DFT results

With r2SCAN, we obtain for Ba2GdCmO6 (Fm-3m, #225) an E_f of -3.02 eV atom⁻¹.

With r2SCAN+rVV10 shifted to the HSE06 gap, we obtain for K4VP2S9 (Pna21) a refractive index na at 589 nm of 2.25, a refractive index nb at 589 nm of 2.28 and a refractive index along the c axis at 589 nm of 2.12.

Calculations on skutterudite Co2Ge3S3 (R-3) with r2SCAN shifted to the HSE06 gap yield a calculated optical absorption onset relative to Eg of 0.27 eV, an energy at which direct absorption first reaches 10 per micrometre of 2.27 eV, an optical absorption coefficient for vertical transitions at a wavelength of 589 nm of 6.0 per μm and an ideal PCE at 0.5 μm absorber thickness (direct transitions only) of 24.7 %.

Calculations on AuO2Sr (C2/m, #12) with r2SCAN shifted to the HSE06 gap yield a zero-frequency electronic refractive index of 2.36, an optical dielectric constant of 5.56, a refractive index at 589 nm of 2.54, a Δn(λ → ∞) of 0.406, an optical anisotropy Δn (589 nm) of 0.577 and an Abbe value of 8.1.